Calculated properties

formula	space group	method	net magnetic moment μ [Bohr magnetons per atom]
Cs3Sc3NpSe8	No. 166	r²SCAN+rVV10	0.0